Calculated properties

[ωB97M-V//r2SCAN+rVV10] otherwise H-saturated Si(110), reaction SiH2Cl* + H* → SiH2* + HCl(g) (elimination from an adsorbed fragment; the group's Cl leaves with the other site's H, and its Si atom bonds to that site) at two bonded surface atoms (Si-SiH2Cl and Si-H), surface supercell of 1.25 nm² (remark: not checked against measurements; a lower path may exist): activation energy Ea = 3.22 eV, ΔE‡_rev (adsorbed products) = 0.75 eV
[r2SCAN+rVV10] amorphous SiO2 surface bearing 4.1 OH per square nanometre, etch step (*O)2SiF2 + H2O(g) → (*O)SiF2(OH) + *OH (H2O breaking the Si-O back bond; once the site has reacted with 1 HF), initial bond lengths at one Si site: Si–F 1.57 and 1.57 Å, Si–O 1.61 and 1.61 Å, cell area 1.45 nm² (remark: this method missed its lab check on barriers; a higher saddle may lie on the way; one patch of a glass that a learned potential made; one site of one small amorphous model; the surface is metastable, as it has a lower form): intrinsic barrier from the adsorbed state = 1.59 eV, energy of the TS referenced to the separated reactants = 0.79 eV, transition-state energy relative to the final state, ETS − EFS = 1.20 eV